DFT results

cubic Sc2O3 in Ia-3, As on O's site / r2SCAN with HSE06 band edges (remark: this method missed its lab check on levels) / zero-phonon line energy E_ZPL for capture of a hole by the defect with charge -1 3.48 eV / relaxation energy for hole capture in charge state -1 0.98 eV / mean phonon energy of the q → q + 1 hole-capture transition with q = -1 64 meV / lower bound to the Huang-Rhys S factor for hole capture at a centre in charge state -1 15.3 / classical barrier height E_b for nonradiative h⁺ capture at q = -1 1.60 eV / PL band width W(300 K) for hole capture by the -1 state 0.64 eV
transition state in the aqueous cleavage of the Ge-Si bond of GeH2(SiH3)-SiH3 (a cluster model of SiGe) by HF, 3 further explicit waters, etchant at 1 mol/L, direct path with no adduct; at this point: Ge-F forms, Ge-O forms, Ge-Si breaks and H transfer / B3LYP-D4/C-PCM / length of the Ge–Si bond to the leaving group 3.300 Å / unsigned wavenumber of the imaginary mode 572 cm-1 / Ge···F distance for the bond being formed 1.851 Å / angle θ between the incipient bond and the bond to the leaving group (LG) 165 deg